Mo5 Ti1 V6 (Cmmm, orthorhombic) / PET-OMat-S (machine-learned potential) / bulk modulus 199 GPa
As3 Cu1 Ni4 Y2 (P-4m2, tetragonal), neutral interstitial Y, periodic cell with 30 atoms / r²SCAN / maximum displacement of a host atom from its unrelaxed position 2.552 Å
B1 Hf1 Rh3 (Pm-3m, cubic), neutral B vacancy defect, periodic cell with 35 atoms / r²SCAN / avg. 1NN radial relaxation around the defect (+ outward, − inward) -0.072 Å / maximum displacement of a host atom from its unrelaxed position 0.122 Å
Al2 Pd3 Zn2 (0001) (R-3m, rhombohedral), 13.6 Å thick layer / WC / average DOS within approximately ±0.2 eV of the Fermi level 0.342 states/eV per atom